First-principles data

RPBE gives Bi1 Ca1 Fe1 O6 Pb1 (F-43m) (in the PbCaFeNbO6 lattice) a density of states within about 0.2 eV of the Fermi level of 0.265 states/eV per atom, a spin polarisation near the Fermi level of -79.48 % and a largest spin moment on one atom of 2.474 μB. AM05 predicts that Ni1 Pt1 Si2 (Pmn21) has a density of states within about 0.2 eV of the Fermi level of 0.263 states/eV per atom.